DFT results

HSE06 on r²SCAN geometries predicts that the O atom (of those within 4 Å) whose 1s level changes most at an O vacancy (charge +2) in a-InGaO (In:Ga = 1:2) (remark: such values missed their lab check; a learned potential made the glass; some sites include a lasting rearrangement of the glass) has a ¹⁷O NMR quadrupolar coupling magnitude abs(C_Q), averaged over 37 sites of 5.04 MHz, an unsigned ¹⁷O QCC (C_Q), min. over 37 sites of 0.40 MHz, a highest absolute value of C_Q(¹⁷O) across 37 sites of 7.44 MHz, a 1σ scatter of absolute ¹⁷O C_Q values over 37 sites of 1.85 MHz, an average absolute quadrupolar coupling constant C_Q of O-17, 8 sites bonded to 3 Ga of 6.14 MHz and a mean abs(C_Q) of ¹⁷O bonded to 2 In and 1 Ga (5 sites) of 6.16 MHz.